Simulation summary

At the PET-OMat-S (machine-learned potential) level, Cd2Hg3Se2TeS2 (Pm) shows a bulk modulus of 43 GPa.
According to PET-MAD-S 1.6 (machine-learned potential), Ta4SnC2As (P-6m2) has a bulk modulus of 169 GPa.